Simulation summary

compound; space group; system; theory; remark; surface formation energy [J/m^2]
hexagonal Ba2 Ga3 Si1(11-20) slab; #187; 6.5-Å-thick slab; PBEsol; -; 0.84
tetragonal Ge2 Mo1 Ti2(101) slab; #127; 12.3-Å-thick slab; HSE12; doubtful: it includes the strain energy of another functional's geometry; 2.36
trigonal Br6 Cd1 Cs1 Sc1(11-20) slab; #149; 14.0-Å-thick slab; HSE06; doubtful: it includes the strain energy of another functional's geometry; 0.10
tetragonal Bi1 Te1 U1(100) slab; #129; 8.7-Å-thick slab; HSE06; doubtful: it includes the strain energy of another functional's geometry; 0.68
hexagonal In2 La3 Mg3 Pd1(10-10) slab; #189; 13.2-Å-thick slab; BEEF-vdW; doubtful: it includes the strain energy of another functional's geometry; 0.99
AlB2; P6/mmm; (10-11) surface, 18.3 Å film; HSE06; doubtful: it includes the strain energy of another functional's geometry; 1.58
rhombohedral C1 Ga1 Ti2(11-20) slab; #160; 9.1-Å-thick slab; r2SCAN; -; 2.41
tetragonal Au1 Ga1 Mg2 Se4(100) slab; #121; 11.9-Å-thick slab; PBEsol; -; 0.55